[GGA-PBE] rhombohedral TiTaC2 (titanium tantalum carbide) (R-3m): electronic density of states near the Fermi level (within about 0.2 eV) = 0.300 states/eV per atom
[r²SCAN] Al: electronic density of states near the Fermi level (within about 0.2 eV) = 0.357 states/eV per atom, average Fermi velocity = 15.25 10⁵ m/s